Q: What does PBEsol give for v_C⁰ (site 3 of 4) in trigonal MoSi₃C₄ (P3m1, #156) (32-atom cell, from the pure elements)?
A: The E_form is 1.38 eV.

Task: estimate the PBEsol result for WTeMo2O12 (Cm) (remark: doubtful: the cell and its end members may not have kept one structure).
Answer: mixing energy relative to WMoO₆ and TeMoO₆ in the Cmm2 structure -0.508 meV per atom